gaseous Pd(CO)2, name: dicarbonylpalladium / binary-encounter-Bethe (BEB) theory on Hartree-Fock orbitals with an ωB97M-V threshold (remark: not checked against measurements; Hartree-Fock's electronic state may differ from DFT's) / maximum total EI cross section 10.8 Å² / position of the maximum in the electron ionisation cross-section 92 eV
gaseous SiMe(NMe2)2, name: bis(dimethylamido)(methyl)silicon / binary-encounter-Bethe (BEB) theory on Hartree-Fock orbitals with an ωB97M-V threshold (remark: not checked against measurements) / maximum total EI cross section 21.7 Å² / position of the maximum in the electron ionisation cross-section 74 eV
gaseous Zr(NEtMe)3, name: tris(ethylmethylamido)zirconium / binary-encounter-Bethe (BEB) theory on Hartree-Fock orbitals with an ωB97M-V threshold (remark: not checked against measurements; Hartree-Fock's electronic state may differ from DFT's) / maximum total EI cross section 36.1 Å² / position of the maximum in the electron ionisation cross-section 74 eV
gaseous SbH, name: antimony monohydride / binary-encounter-Bethe (BEB) theory on Hartree-Fock orbitals with an ωB97M-V threshold (remark: not checked against measurements) / maximum total EI cross section 5.91 Å² / position of the maximum in the electron ionisation cross-section 46 eV
gaseous HfCl2(NMe2)2, name: dichlorobis(dimethylamido)hafnium / binary-encounter-Bethe (BEB) theory on Hartree-Fock orbitals with an ωB97M-V threshold (remark: not checked against measurements; Hartree-Fock's electronic state may differ from DFT's) / maximum total EI cross section 24.8 Å² / position of the maximum in the electron ionisation cross-section 75 eV
gaseous Y(MeCp)2, name: bis(methylcyclopentadienyl)yttrium / binary-encounter-Bethe (BEB) theory on Hartree-Fock orbitals with an ωB97M-V threshold (remark: not checked against measurements; Hartree-Fock's electronic state may differ from DFT's) / maximum total EI cross section 31.8 Å² / position of the maximum in the electron ionisation cross-section 69 eV
gaseous AuCl(N2), name: chloro(dinitrogen)gold / binary-encounter-Bethe (BEB) theory on Hartree-Fock orbitals with an ωB97M-V threshold (remark: not checked against measurements; Hartree-Fock's electronic state may differ from DFT's) / maximum total EI cross section 11.4 Å² / position of the maximum in the electron ionisation cross-section 80 eV
gaseous SiH2Et2, name: diethylsilane / binary-encounter-Bethe (BEB) theory on Hartree-Fock orbitals with an ωB97M-V threshold (remark: not checked against measurements) / maximum total EI cross section 14.9 Å² / position of the maximum in the electron ionisation cross-section 71 eV
gaseous GeBr3I, name: tribromoiodogermane / binary-encounter-Bethe (BEB) theory on Hartree-Fock orbitals with an ωB97M-V threshold (remark: not checked against measurements) / maximum total EI cross section 19.3 Å² / position of the maximum in the electron ionisation cross-section 60 eV
gaseous RhH(CO)3, name: tricarbonylhydridorhodium / binary-encounter-Bethe (BEB) theory on Hartree-Fock orbitals with an ωB97M-V threshold (remark: not checked against measurements; Hartree-Fock's electronic state may differ from DFT's) / maximum total EI cross section 13.2 Å² / position of the maximum in the electron ionisation cross-section 92 eV
gaseous RuCl2(CO)3, name: tricarbonyldichlororuthenium / binary-encounter-Bethe (BEB) theory on Hartree-Fock orbitals with an ωB97M-V threshold (remark: not checked against measurements; Hartree-Fock's electronic state may differ from DFT's) / maximum total EI cross section 17.8 Å² / position of the maximum in the electron ionisation cross-section 84 eV
gaseous AlH(OSiMe3), name: hydrido(trimethylsiloxo)aluminium / binary-encounter-Bethe (BEB) theory on Hartree-Fock orbitals with an ωB97M-V threshold (remark: not checked against measurements) / maximum total EI cross section 16.4 Å² / position of the maximum in the electron ionisation cross-section 70 eV